## N vacancy in a TiN(001)–a-HfO₂–TiN(001) sandwich containing 5.2 surplus O atoms per nm², in the electrode's outer plane at interface 1, at a site bonded to 1 Hf + 5 Ti, 8.6×10¹³ per cm²
LAK results
remark: one site in one model; the defect moves or rebonds away from this site; not checked against measurements
formation energy at the electrode's Fermi level (against N2 molecules): 1.46 eV